First-principles data

formula, space group, system, theory, result
TlGaF6, R-3, "neutral Ga vacancy, 32-atom cell", hybrid DFT (HSE06), calculated largest Eg near the Fermi energy 3.352 eV; calculated E_gap (HOMO-LUMO) 3.352 eV; total spin moment per cell 3 μ_B; largest local spin magnetic moment μ_spin 0.507 μ_B
cubic O4 Si1 Ti1, F-43m, "neutral Li interstitial defect, cell size N_atoms = 24", DFT (PBEsol), calculated largest Eg near the Fermi energy 4.249 eV; calculated E_gap (HOMO-LUMO) 0.000 eV